Calculated properties

crystal  space group  system  functional  remark  formation energy [eV per atom]  measured
monoclinic Sc3In2Al3N8  Cm, no. 8  Cm chemical order, 50% hetero-pairs  LDA  doubtful: it includes the strain energy of another functional's geometry  -1.38  -
tetragonal Pb2BiNbO6  P4/mmm, no. 123  -  LAK  doubtful: it includes the strain energy of another functional's geometry  -1.68  -
monoclinic SnGeO3  Cm, no. 8  -  MACE-MPA-0 (machine-learned potential)  -  -1.52  -
monoclinic CuSbTe2O8  Pm, no. 6  -  PBEsol  -  -0.81  -
Li2MnTa3O8  R3m  -  PBEsol  -  -2.36  -
rhombohedral TaVCN  R3m, no. 160  -  SevenNet-l3i5 (machine-learned potential)  -  -0.79  -
trigonal ordered CdS0.75Te0.25  P3m1, no. 156  -  PBEsol  -  -0.52  -
tetragonal CuSnO2  P4mm, no. 99  -  r2SCAN  doubtful: it includes the strain energy of another functional's geometry  -0.95  -
KAlO2  Fd-3m  -  PBEsol  -  -2.47  KAlO2 (Pbca): formation enthalpy -1141 kJ/mol (298 K)
cubic ZnTaO3  Pm-3m, no. 221  -  SCAN  -  -2.07  -
tetragonal AgO4I  I-42m, no. 121  -  PBE+D3(BJ)  doubtful  -0.17  -
NbRuIrCo  Pmmm  -  MACE-MPA-0 (machine-learned potential)  -  -0.29  -